At the PBE level, Sn₂(BO₃)Br in P321, #150 shows a ρ_calc of 4.40 g/cm^3, a formation energy ΔEcp relative to the most competing phases of -26 meV per atom and a cohesive energy per atom of 4.93 eV atom⁻¹.
According to r2SCAN, Eu₅Nb₄O₁₆(AsO₄) in I4₁/a, #88 (remark: the magnetic order is undecided) has a site magnetic moment (max.) of 5.97 μB and a magnetization of 0.00 T.
At the r2SCAN+rVV10 level, BaCaCl2F2 in P4mm shows a magnetic moment of 0.00 μ_B/atom.
According to r2SCAN, Cu3Au2O6 in C2 has a shear modulus G of 23 GPa and an E of 63 GPa.